{"formula": "AuCuSe3S", "sg": "P21/m, #11", "xc": "HSE", "HSE06 BTE lattice thermal conductivity κL in the best-conducting direction at 300 K [W/mK]": 4.90}
{"formula": "MgZrB2O6", "sg": "R-3, #148", "case": "temperature: 300", "xc": "HSE", "HSE06 BTE lattice thermal conductivity κL in the best-conducting direction at 300 K [W/mK]": 9.36, "direction-averaged LTC in the isotopically pure limit at 300 K (phonon BTE at the HSE06 level) [W/mK]": 8.83, "fraction of the scattering of heat-carrying phonons arising from four-phonon (4ph) processes in an HSE06 Boltzmann transport calculation at 300 K [%]": 5.0, "phonon mean free path at which the normalized cumulative κL reaches 0.5 (BTE with HSE06, T = 300 K) [nm]": 27.7, "lattice thermal conductivity κa at 300 K (Boltzmann transport, HSE06 hybrid functional) [W/mK]": 9.36, "lattice thermal conductivity along the b axis at 300 K from the Boltzmann transport equation with HSE06 [W/mK]": 9.36}
{"formula": "PtCa2O4", "sg": "Pbca, #61", "xc": "HSE", "HSE06 BTE lattice thermal conductivity κL in the best-conducting direction at 300 K [W/mK]": 5.06}
{"formula": "Al2GaN3", "sg": "Cmc21, #36", "case": "temperature: 300, grain: 20", "xc": "HSE", "HSE06 BTE lattice thermal conductivity κL in the best-conducting direction at 300 K [W/mK]": 119.49, "direction-averaged LTC in the isotopically pure limit at 300 K (phonon BTE at the HSE06 level) [W/mK]": 115.22, "fraction of the scattering of heat-carrying phonons arising from four-phonon (4ph) processes in an HSE06 Boltzmann transport calculation at 300 K [%]": 1.6, "phonon mean free path at which the normalized cumulative κL reaches 0.5 (BTE with HSE06, T = 300 K) [nm]": 669.1, "lattice thermal conductivity κa at 300 K (Boltzmann transport, HSE06 hybrid functional) [W/mK]": 105.14, "lattice thermal conductivity along the b axis at 300 K from the Boltzmann transport equation with HSE06 [W/mK]": 109.02}
{"formula": "Mg6SiO8", "sg": "Fm-3m", "case": "temperature: 300", "xc": "HSE", "HSE06 BTE lattice thermal conductivity κL in the best-conducting direction at 300 K [W/mK]": 16.09, "direction-averaged LTC in the isotopically pure limit at 300 K (phonon BTE at the HSE06 level) [W/mK]": 16.59, "fraction of the scattering of heat-carrying phonons arising from four-phonon (4ph) processes in an HSE06 Boltzmann transport calculation at 300 K [%]": 3.4, "phonon mean free path at which the normalized cumulative κL reaches 0.5 (BTE with HSE06, T = 300 K) [nm]": 39.8, "lattice thermal conductivity κa at 300 K (Boltzmann transport, HSE06 hybrid functional) [W/mK]": 16.09, "lattice thermal conductivity along the b axis at 300 K from the Boltzmann transport equation with HSE06 [W/mK]": 16.09}
{"formula": "VNi4O5", "sg": "I4/m, #87", "case": "temperature: 300", "xc": "HSE", "remark": "without scattering by spins", "HSE06 BTE lattice thermal conductivity κL in the best-conducting direction at 300 K [W/mK]": 21.15, "direction-averaged LTC in the isotopically pure limit at 300 K (phonon BTE at the HSE06 level) [W/mK]": 21.45, "lattice thermal conductivity κa at 300 K (Boltzmann transport, HSE06 hybrid functional) [W/mK]": 20.99, "lattice thermal conductivity along the b axis at 300 K from the Boltzmann transport equation with HSE06 [W/mK]": 20.99, "κL,c (300 K, BTE, HSE06) [W/mK]": 21.15}
{"formula": "CuCsO", "sg": "I4/mmm, #139", "case": "temperature: 300", "xc": "HSE", "HSE06 BTE lattice thermal conductivity κL in the best-conducting direction at 300 K [W/mK]": 0.88, "direction-averaged LTC in the isotopically pure limit at 300 K (phonon BTE at the HSE06 level) [W/mK]": 0.87, "fraction of the scattering of heat-carrying phonons arising from four-phonon (4ph) processes in an HSE06 Boltzmann transport calculation at 300 K [%]": 14.9, "phonon mean free path at which the normalized cumulative κL reaches 0.5 (BTE with HSE06, T = 300 K) [nm]": 9.0, "lattice thermal conductivity κa at 300 K (Boltzmann transport, HSE06 hybrid functional) [W/mK]": 0.86, "lattice thermal conductivity along the b axis at 300 K from the Boltzmann transport equation with HSE06 [W/mK]": 0.86}
{"formula": "Cd2BaSb2", "sg": "Pnma, #62", "case": "temperature: 300", "xc": "HSE", "HSE06 BTE lattice thermal conductivity κL in the best-conducting direction at 300 K [W/mK]": 0.89, "direction-averaged LTC in the isotopically pure limit at 300 K (phonon BTE at the HSE06 level) [W/mK]": 0.60, "fraction of the scattering of heat-carrying phonons arising from four-phonon (4ph) processes in an HSE06 Boltzmann transport calculation at 300 K [%]": 13.7, "phonon mean free path at which the normalized cumulative κL reaches 0.5 (BTE with HSE06, T = 300 K) [nm]": 6.3, "lattice thermal conductivity κa at 300 K (Boltzmann transport, HSE06 hybrid functional) [W/mK]": 0.43, "lattice thermal conductivity along the b axis at 300 K from the Boltzmann transport equation with HSE06 [W/mK]": 0.89}
{"formula": "Ga2GeO5", "sg": "P-1, #2", "xc": "HSE", "HSE06 BTE lattice thermal conductivity κL in the best-conducting direction at 300 K [W/mK]": 10.18}
{"formula": "SnHfO4", "sg": "Pmmm, #47", "xc": "HSE", "HSE06 BTE lattice thermal conductivity κL in the best-conducting direction at 300 K [W/mK]": 39.37}
{"formula": "LiLaPt2O4", "sg": "P42/mmc", "case": "temperature: 300", "xc": "HSE", "HSE06 BTE lattice thermal conductivity κL in the best-conducting direction at 300 K [W/mK]": 13.63, "direction-averaged LTC in the isotopically pure limit at 300 K (phonon BTE at the HSE06 level) [W/mK]": 8.61, "fraction of the scattering of heat-carrying phonons arising from four-phonon (4ph) processes in an HSE06 Boltzmann transport calculation at 300 K [%]": 14.5, "phonon mean free path at which the normalized cumulative κL reaches 0.5 (BTE with HSE06, T = 300 K) [nm]": 40.1, "lattice thermal conductivity κa at 300 K (Boltzmann transport, HSE06 hybrid functional) [W/mK]": 5.83, "lattice thermal conductivity along the b axis at 300 K from the Boltzmann transport equation with HSE06 [W/mK]": 5.83}
{"formula": "MoF3 (molybdenum trifluoride)", "sg": "R32, #155", "case": "temperature: 300", "xc": "HSE", "remark": "without scattering by spins", "HSE06 BTE lattice thermal conductivity κL in the best-conducting direction at 300 K [W/mK]": 5.17, "direction-averaged LTC in the isotopically pure limit at 300 K (phonon BTE at the HSE06 level) [W/mK]": 3.99, "lattice thermal conductivity κa at 300 K (Boltzmann transport, HSE06 hybrid functional) [W/mK]": 3.36, "lattice thermal conductivity along the b axis at 300 K from the Boltzmann transport equation with HSE06 [W/mK]": 3.36, "κL,c (300 K, BTE, HSE06) [W/mK]": 5.17}
{"formula": "Cs2RbGaOS2", "sg": "P21/c", "case": "temperature: 300", "xc": "HSE", "HSE06 BTE lattice thermal conductivity κL in the best-conducting direction at 300 K [W/mK]": 0.40, "direction-averaged LTC in the isotopically pure limit at 300 K (phonon BTE at the HSE06 level) [W/mK]": 0.36, "fraction of the scattering of heat-carrying phonons arising from four-phonon (4ph) processes in an HSE06 Boltzmann transport calculation at 300 K [%]": 17.7, "phonon mean free path at which the normalized cumulative κL reaches 0.5 (BTE with HSE06, T = 300 K) [nm]": 8.2, "lattice thermal conductivity κa at 300 K (Boltzmann transport, HSE06 hybrid functional) [W/mK]": 0.38, "lattice thermal conductivity along the b axis at 300 K from the Boltzmann transport equation with HSE06 [W/mK]": 0.32}
{"formula": "scandium aluminate perovskite", "sg": "Pnma, #62", "case": "temperature: 300, grain: 20", "xc": "HSE", "HSE06 BTE lattice thermal conductivity κL in the best-conducting direction at 300 K [W/mK]": 11.76, "direction-averaged LTC in the isotopically pure limit at 300 K (phonon BTE at the HSE06 level) [W/mK]": 10.93, "fraction of the scattering of heat-carrying phonons arising from four-phonon (4ph) processes in an HSE06 Boltzmann transport calculation at 300 K [%]": 7.7, "phonon mean free path at which the normalized cumulative κL reaches 0.5 (BTE with HSE06, T = 300 K) [nm]": 38.4, "lattice thermal conductivity κa at 300 K (Boltzmann transport, HSE06 hybrid functional) [W/mK]": 10.79, "lattice thermal conductivity along the b axis at 300 K from the Boltzmann transport equation with HSE06 [W/mK]": 10.14}
{"formula": "PdCaO3", "sg": "Cmcm, #63", "case": "temperature: 300", "xc": "HSE", "HSE06 BTE lattice thermal conductivity κL in the best-conducting direction at 300 K [W/mK]": 41.11, "direction-averaged LTC in the isotopically pure limit at 300 K (phonon BTE at the HSE06 level) [W/mK]": 25.66, "fraction of the scattering of heat-carrying phonons arising from four-phonon (4ph) processes in an HSE06 Boltzmann transport calculation at 300 K [%]": 5.0, "phonon mean free path at which the normalized cumulative κL reaches 0.5 (BTE with HSE06, T = 300 K) [nm]": 34.5, "lattice thermal conductivity κa at 300 K (Boltzmann transport, HSE06 hybrid functional) [W/mK]": 41.11, "lattice thermal conductivity along the b axis at 300 K from the Boltzmann transport equation with HSE06 [W/mK]": 12.16}
{"formula": "YbS2", "sg": "Pa-3, #205", "case": "temperature: 300", "xc": "HSE", "HSE06 BTE lattice thermal conductivity κL in the best-conducting direction at 300 K [W/mK]": 2.35, "direction-averaged LTC in the isotopically pure limit at 300 K (phonon BTE at the HSE06 level) [W/mK]": 2.37, "fraction of the scattering of heat-carrying phonons arising from four-phonon (4ph) processes in an HSE06 Boltzmann transport calculation at 300 K [%]": 23.5, "phonon mean free path at which the normalized cumulative κL reaches 0.5 (BTE with HSE06, T = 300 K) [nm]": 30.7, "lattice thermal conductivity κa at 300 K (Boltzmann transport, HSE06 hybrid functional) [W/mK]": 2.35, "lattice thermal conductivity along the b axis at 300 K from the Boltzmann transport equation with HSE06 [W/mK]": 2.35}